DFT results

Compound  Space group  System  Method  Remark  Result  expt.
RuCo₂Ni₂Al₅  P4mm, #99  -  HSE12s  -  computed electronic band gap 0.00 eV  -
Ga3AlN3P  R3m  O substituting for N, 1 in 12  PBEsol+D3(BJ)  doubtful  computed widest DOS gap near the Fermi level EF 1.201 eV  -
Ce₂Pd₄PtGa₃  P4̄m2, #115  -  MS0  doubtful: the cells may be in different spin or electronic states, so their differences needn't come from the stated change  D(E) averaged from about 0.4 eV below to about 0.4 eV above EF 0.940 states/eV per atom; near-EF spin polarization 51.56 %; highest spin magnetic moment among all atomic sites 0.756 μB  -
CdZn₅Te₆  P3m1, #156  -  DD-RSH-CAM  -  computed widest DOS gap near the Fermi level EF 2.188 eV; computed energy separation between the highest filled and lowest empty states 2.188 eV  -
Hf2TaPt9  P4/mmm  neutral Hf vacancy, 24-atom cell, from the pure elements  r²SCAN  -  defect formation enthalpy ΔHf 3.08 eV  -
Y₂InN (110) surface  Cmcm, #63  t_film = 10.3 Å  HISS  -  work function Φ 3.10 eV  -
Sc₂Ti₂CBi₂  -  thin (001)-oriented layer, about 15 Å thick, orientation given in the ordered crystal's axes, with hafnium in place of the outermost scandium  MS-PBEl  doubtful  work function Φ 3.34 eV  -
Au₄Ag₅In (100) surface  C2/m, #12  t_film = 7.2 Å  SevenNet-l3i5 (machine-learned potential)  -  surface formation energy 0.89 J m⁻²  -
SrPt5  P6/mmm  neutral Ar interstitial, 36-atom cell  GGA-PBEsol  -  D(E) averaged from about 0.4 eV below to about 0.4 eV above EF 0.664 states/eV per atom  -
SrAu₂Ge₂ (110) surface  P4/nmm, #129  t_film = 8.9 Å  r²SCAN+SOC  -  D(E) averaged from about 0.2 eV below to about 0.2 eV above EF 0.428 states/eV per atom  -
kesterite Cu2ZnSiS4  I-4  -  GGA-PBEsol  -  density ρ 4.117 g/cm^3; mean nearest-neighbor separation 2.205 Å; average distance from Si to its 4 nearest neighbors 2.155 Å  Cu2ZnSiS4 (β, orthorhombic): density 3.981 g/cm³ (180 K, X-ray density)
Rh₃Ti  Pmmn, #59  -  r²SCAN  -  cell length a 4.347 Å; unit cell dimension b 5.479 Å; cell parameter along the c axis 4.732 Å; density ρ 10.51 g/cm^3; mean nearest-neighbor separation 2.672 Å; average distance from Ti to its 12 nearest neighbors 2.713 Å  Rh3Ti (Pm-3m): density 10.51 g/cm³